Computed values

amorphous In-Ga-Zn oxide (In:Ga:Zn = 1:1:2), O atom (bonded to 2 In and 1 Ga; 3.02 Å from the defect) at interstitial H (charge -1; as a hydroxyl; nearest metals Zn at 2.5 Å, Zn at 2.6 Å, Ga at 2.9 Å, In at 3.4 Å and Ga at 3.5 Å) / DFT (r2SCAN) (remark: such values missed their lab check; a learned potential made the glass; metals trap two of the electrons, and in HSE06 such forms are almost never as stable as charge +1) / ¹⁷O QCC (C_Q) 5.77 MHz / asymmetry parameter η of the electric field gradient tensor 0.11
amorphous InGaZnO4 (cooled at 270 K/ps), O atom (bonded to 1 In, 1 Ga and 1 Zn; 3.40 Å from the defect) at an O vacancy (charge 0; the missing O was bonded to 2 Ga and 1 Zn; nearest metals Zn at 1.6 Å, Ga at 1.8 Å, Ga at 1.8 Å, Zn at 3.2 Å and In at 3.4 Å) / HSE06 on r2SCAN geometries (remark: such values missed their lab check; a learned potential made the glass) / ¹⁷O QCC (C_Q) -5.37 MHz
amorphous In-Ga-Zn oxide (In:Ga:Zn = 1:2:1), O atom (bonded to 1 In, 1 Ga and 1 Zn at 1.92 to 2.03 Å), defect-free, quenched sample 3 / DFT (r2SCAN) (remark: such values missed their lab check; a learned potential made the glass) / ¹⁷O QCC (C_Q) 3.58 MHz / asymmetry parameter η of the electric field gradient tensor 0.44
a-In–Ga–Zn–O with cation ratio In:Ga:Zn = 3:1:2, O atom (bonded to 3 In and 1 Zn; 3.06 Å from the defect) at an O vacancy (charge +2; the missing O was bonded to 3 In and 1 Ga; nearest metals Ga at 2.2 Å, In at 2.3 Å, In at 2.4 Å, In at 2.5 Å and Zn at 3.2 Å) / HSE06 on r2SCAN geometries (remark: such values missed their lab check; a learned potential made the glass) / ¹⁷O QCC (C_Q) 3.59 MHz